{"formula": "hexagonal InGaO3", "sg": "P63/mmc", "case": "neutral Ga vacancy, 30-atom cell", "xc": "PBE+D3(BJ)", "net spin magnetisation per cell [Bohr magnetons]": 3, "highest spin moment of any atom [Bohr magnetons]": 0.496}
{"formula": "Si2GeN4", "sg": "P21/m, No. 11", "xc": "LDA", "calculated Eg [eV]": 3.59}
{"formula": "ZnCd2S2Se (010) surface", "sg": "Imm2, No. 44", "case": "6.2 Å film", "xc": "PW91", "remark": "doubtful: it includes the strain energy of another functional's geometry", "surface energy per unit area [J/m²]": 0.46}
{"formula": "VTaC2 (10-10) surface", "sg": "R-3m, No. 166", "case": "3.5 Å film", "xc": "PBEsol", "DOS within ~0.2 eV of EF [states/eV per atom]": 0.586}
{"formula": "ordered AlSb0.25As0.75", "sg": "P-43m, No. 215", "xc": "PBEsol", "hardness (Vickers, empirical estimate) [GPa]": 5.444, "polycrystalline P-wave velocity [km/s]": 5.450, "transverse sound velocity vt of the polycrystalline aggregate [km/s]": 3.056, "θD from the mean sound velocity [K]": 348.9}
{"formula": "Hf2MgO5 (001) surface", "sg": "Cmcm, No. 63", "case": "10.4 Å film", "xc": "r2SCAN", "surface energy per unit area [J/m²]": 1.93}
{"formula": "Zr8N8Cl6IBr", "case": "sheet", "xc": "HSE06@PBE", "remark": "doubtful", "VBM depth below vacuum [eV]": 7.22}
{"formula": "MnP-type tungsten monophosphide (001) surface", "sg": "Pnma, No. 62", "case": "12.5 Å film", "xc": "PBEsol", "DOS within ~0.2 eV of EF [states/eV per atom]": 0.506}
{"formula": "In3Al2P2As3", "sg": "R3m", "xc": "PBEsol", "me* [m_e]": 0.06}
{"formula": "α-silver aluminium oxide", "xc": "r2SCAN", "lattice parameter a [angstrom]": 2.879, "c [angstrom]": 18.38, "observed": "a = 2.89, c = 18.27 Å"}
{"formula": "ordered Al0.75Ga0.25P0.125As0.875", "sg": "Cm, No. 8", "xc": "r2SCAN", "formation energy from the elements [eV atom⁻¹]": -0.60}
{"formula": "Pd4Se (001) surface", "sg": "P-421c, No. 114", "case": "11.3 Å film", "xc": "LDA", "remark": "doubtful: it includes the strain energy of another functional's geometry", "surface energy per unit area [J/m²]": 1.62}
{"formula": "AgW3 (111) surface", "sg": "Pm-3m, No. 221", "case": "9.2 Å film", "xc": "PBEsol", "surface energy per unit area [J/m²]": 2.71}
{"formula": "tantalum(IV) carbide", "case": "(110) surface slab, about 8 Å thick, with W for the outermost Ta", "xc": "r2SCAN", "DOS within ~0.2 eV of EF [states/eV per atom]": 0.526}
{"formula": "Cd6S5Te", "sg": "P1, No. 1", "xc": "LDA", "remark": "doubtful: the gap is so narrow that the bands may be inverted", "hole effective mass (harmonic mean over directions) [m_e]": 0.190}
{"formula": "AlInS3", "sg": "R3c, No. 161", "case": "Cd_In defect, 1 in 6", "xc": "PBEsol", "remark": "doubtful: it includes the strain energy of another functional's geometry", "energy of substitution [eV]": 1.27}
{"formula": "TaW", "sg": "Cmmm", "case": "(100) surface, 6.4 Å film", "xc": "r2SCAN", "surface energy per unit area [J/m²]": 3.78}
{"formula": "wurtzite magnesium telluride", "sg": "P63mc, No. 186", "case": "S_Te defect, 1 in 18", "xc": "r2SCAN", "calculated widest band gap in the vicinity of the Fermi level [eV]": 3.000, "calculated HOMO-LUMO energy gap ΔEHL [eV]": 3.000, "observed": "undoped MgTe (β, wurtzite, P63mc): band gap = 3.49 eV (direct)"}
{"formula": "hcp copper (0001) surface", "case": "8.2 Å film", "xc": "r2SCAN", "vacuum work function [eV]": 4.84, "observed": "Cu (phase not stated): work function = 4.65 eV (polycrystal or average over low-index faces)"}
{"formula": "gallium(III) antimonide", "case": "(10-10) surface slab, about 11 Å thick", "xc": "PBE", "VBM depth below vacuum [eV]": 4.46}
{"formula": "CuNiSe2S2 (110) surface", "sg": "P2/m, No. 10", "case": "8.7 Å film", "xc": "PBE", "remark": "doubtful: it includes the strain energy of another functional's geometry", "surface energy per unit area [J/m²]": 0.15}
{"formula": "LaY3N4", "sg": "Pm-3m", "xc": "PBE", "D_calc [g/cm3]": 6.065, "mean NN distance [angstrom]": 2.509, "lattice parameter a [angstrom]": 5.018, "mean interatomic distance between lanthanum and its 6 nearest neighbouring atoms [angstrom]": 2.509, "mean interatomic distance between yttrium and its 6 nearest neighbouring atoms [angstrom]": 2.509}
{"formula": "Cs2Ni3Se4", "sg": "Fmmm", "case": "neutral Ni vacancy (site 2 of 2), 36-atom cell, from the pure elements", "xc": "PET-OMat-S (machine-learned potential)", "E_form [eV]": 1.41}
{"formula": "titanium(IV) oxide(B)", "case": "N_O defect (site 3 of 4), 3.12% N", "xc": "PBE", "net spin magnetisation per cell [Bohr magnetons]": 1, "highest spin moment of any atom [Bohr magnetons]": 0.522}